rev-vdW-DF2 predicts that the (110) surface of Pb4GeTe5 (space group I4) (14.2 Å film) has an ionisation energy of 4.6 eV. GAM gives the (100) facet of Sr2ZnPAs (space group Cmc21, No. 36) (8.4 Å film) an ionisation energy of 3.1 eV.